SrAl$_4$ (space group I4/mmm, tetragonal) / DFT (r2SCAN) / ΔH$_f$: -0.3 eV per atom
Sr$_2$OsN$_3$ (space group Immm, orthorhombic) / rev-vdW-DF2 / mass density: 7.04 g/cm^3 / ΔE vs. competing phases: -6 meV atom⁻¹ / total density of states (TDOS) at E$_F$: 0.07 per eV per atom
β-Si3N4 (space group P63/m) / a calculation of effective masses (r²SCAN on HSE06's structure, without spin-orbit coupling) / direction-averaged hole mass: 1.09 m_e / electron density-of-states effective mass: 0.76 m_e / minimum directional electron effective mass: 0.22 m_e / electron effective mass in the heaviest direction: 1.47 m_e / interband spacing to the next-higher band at the electron band edge: 0.26 eV / hole DOS mass: 1.75 m_e; vs experimental value: Si3N4 (amorphous): electron mass 0.5 m_e (film, approximate value)
NaPt$_3$B (space group P6/mmm, hexagonal) / DFT (r2SCAN) / electron-phonon resistivity at 300 K: 8 uOhm cm
Na3AlBi2 (space group Ibam) / r²SCAN+rVV10 / min. optical phonon freq. (Γ point): 45 cm^-1 / maximum zone-center phonon frequency with LO-TO splitting: 281 cm^-1
MoAsP (space group Cmc2$_1$, orthorhombic) / DFT (r2SCAN) / ΔH$_f$: -0.4 eV per atom
Cs$_2$TeSe$_2$ (space group Imm2, orthorhombic) / r²SCAN+rVV10 / maximum electromechanical coupling coefficient k_t²: 68.4 % / piezoelectric charge coefficient d$_{33}$ along the direction of its maximum: 321.7 pC/N / highest longitudinal piezoelectric stress constant: 3.33 C m⁻² / maximum longitudinal piezoelectric voltage coefficient: 227.9 mV m/N / hydrostatic piezoelectric coefficient d$_h$: 234.3 pC/N / max. piezoelectric shear coefficient d$_{shear}$: 331.5 pC/N
Li2PtTe (space group P63/mmc) / r²SCAN+rVV10 / ΔH$_f$: -0.7 eV per atom
YHTe (space group P$\bar{6}$m2, hexagonal), temperature: 600, doping: 20 / DFT (r2SCAN) / electron conductivity effective mass m*$_c$ (n = 10²⁰ cm⁻³, T = 600 K): 0.60 m_e / complexity factor N$_v$*K* at an electron doping level of 10²⁰ cm⁻³ and T = 600 K: 5.3 / doping-optimised n-type power factor along the most favourable axis at 600 K for a 10 fs scattering time: 104.7 μW/(cm K²) / hole conductivity effective mass m*$_c$ (p = 10²⁰ cm⁻³, T = 600 K): 0.38 m_e / N$_v$*K* for holes (p = 10²⁰ cm⁻³, T = 600 K): 1.2 / doping-optimized p-type power factor along the most favorable axis at 600 K for a 10 fs scattering time: 11.7 μW/(cm K²)
CsTlO$_2$ (space group R$\bar{3}$m, rhombohedral) / DFT (r2SCAN) / static dielectric constant κ: 5
YIrP (space group P$\bar{6}$m2, hexagonal), non-spin-polarized / DFT (r2SCAN) / mean atomic volume: 19 Å³/atom
GeBrCl (space group Pmn2$_1$, orthorhombic) / optB86b-vdW / mean atomic volume: 28 Å³/atom
TlMgSiTe3 (space group P-31m) / r²SCAN+rVV10 / mean atomic volume: 32 Å³/atom
K2Si4O9 (space group P63/m), temperature: 300, bands: hse06, carriers: holes, doping: 19 / strained cells' stresses (r²SCAN) / longitudinal (P-wave) modulus fed into AMSET: 187 GPa
CsLuO2 (space group I-42d) / hybrid DFT (HSE06) / theoretical smallest valence-to-conduction band separation at the same k-point: 4.53 eV
chalcopyrite zinc silicon diarsenide / r²SCAN with spin-orbit coupling / r2SCAN Rashba coefficient α$_R$ at the CBM: 0.04 eV Å / valley splitting at the valence band maximum (r2SCAN): 0.000 meV
InNbF$_6$ (space group P4$_2$/mcm, tetragonal) / r²SCAN+rVV10 / magnetic moment per atom: 0.0 μB per atom
Na$_2$ThSb$_2$ (space group P$\bar{3}$m1, trigonal) / r²SCAN+rVV10 / min. optical phonon freq. (Γ point): 94 cm^-1 / maximum zone-center phonon frequency with LO-TO splitting: 188 cm^-1 / average polar-mode frequency ⟨ω⟩: 106 cm^-1
Ba$_3$Nb$_8$O$_{21}$ (space group P6$_3$/mcm, hexagonal) / DFT (r2SCAN) (remark: the magnetic order is undecided) / largest atomic magnetic moment: 0.28 μ_B / spontaneous magnetization: 0.07 T / abs(P(E$_F$)): 26 %
CaSn$_2$(BO$_3$)$_2$ (space group P$\bar{3}$, trigonal) / DFT (r2SCAN) / magnetic moment per atom: 0.0 μB per atom
K2NiF4-type dicalcium germanate / hybrid DFT (HSE06) / magnetic moment per atom: 0.0 μB per atom
Cu$_2$HgBr$_2$ (space group I4/mmm, tetragonal) / HSE06+D3 / magnetic moment per atom: 0.0 μB per atom
AuCrGeS$_4$ (space group P2/m, monoclinic) / DFT (r2SCAN) / electron density-of-states effective mass: 1.13 m_e / minimum directional electron effective mass: 0.65 m_e / electron effective mass in the heaviest direction: 1.31 m_e / interband spacing to the next-higher band at the electron band edge: 0.44 eV / hole DOS mass: 0.88 m_e / m$_h$* along the lightest direction: 0.37 m_e
BaSrCu$_4$O$_4$ (space group I$\bar{4}$m2, tetragonal) / r²SCAN, averaged at 300 K / direction-averaged hole mass: 5.21 m_e
thorium dicarbide (ThC$_2$) (space group I4/mmm, tetragonal) / DFT (r2SCAN) / mass density: 9.19 g/cm^3 / energy of cohesion: 7.41 eV per atom / total density of states (TDOS) at E$_F$: 0.433 per eV per atom; vs experimental value: ThC2 (monoclinic, C2/c): density 9 g/cm³ (298 K), cohesive energy 7.35 eV per atom (atomization energy from thermochemical data at 298 K)
cubic perovskite barium titanium oxide / DFT (r2SCAN) / mass density: 6.08 g/cm^3 / ΔE vs. competing phases: 9 meV atom⁻¹ / energy of cohesion: 6.45 eV per atom; vs experimental value: density 6.017 g/cm³ (cubic, above 393 K)
NiPtP$_4$ (space group P2$_1$/c, monoclinic) / r²SCAN+rVV10 / mass density: 7.20 g/cm^3 / ΔE vs. competing phases: 27 meV atom⁻¹ / energy of cohesion: 4.80 eV per atom
V$_2$CN (space group R$\bar{3}$m, rhombohedral) / DFT (r2SCAN) / shear modulus G: 198.5 GPa / Young's modulus: 485 GPa
h-ScRuSi / DFT (r2SCAN) / line resistivity at 8 nm linewidth and 300 K (square cross-section, r2SCAN): 42.7 uOhm cm
Y$_2$RhAl (space group Fm$\bar{3}$m, cubic) / DFT (PBEsol) / magnetic moment per atom: 0.0 μB per atom
HgI$_4$ (space group P$\bar{4}$m2, tetragonal) / DFT (r2SCAN) / ΔH$_f$: -0.1 eV per atom
NaHf$_2$CO$_2$ (space group P$\bar{3}$m1, trigonal) / DFT (r2SCAN) / ΔH$_f$: -2.3 eV per atom